{"formula": "PdGeS3", "sg": "Cmmm", "xc": "r²SCAN", "formation energy from the elements [eV atom⁻¹]": -0.40}
{"formula": "Bi2ThB2O8", "sg": "R-3m", "xc": "r2SCAN+rVV10", "formation energy from the elements [eV atom⁻¹]": -2.46}
{"formula": "ScBC", "sg": "P-6m2", "xc": "r2SCAN+rVV10", "formation energy from the elements [eV atom⁻¹]": -0.70}
{"formula": "Na4TiO(PO4)2", "sg": "Aem2", "xc": "r²SCAN", "formation energy from the elements [eV atom⁻¹]": -2.60}
{"formula": "Ca3Lu6Cu5Si5", "sg": "P-6m2", "xc": "r²SCAN", "formation energy from the elements [eV atom⁻¹]": -0.51}
{"formula": "Cs2TlHgBr2Cl4", "sg": "I4/mmm", "xc": "r2SCAN+rVV10", "formation energy from the elements [eV atom⁻¹]": -1.44}
{"formula": "Y3AsS2", "sg": "I4/mmm", "xc": "r²SCAN", "formation energy from the elements [eV atom⁻¹]": -2.14}
{"formula": "AsSBr", "sg": "Ama2", "xc": "r2SCAN+D4", "formation energy from the elements [eV atom⁻¹]": -0.28}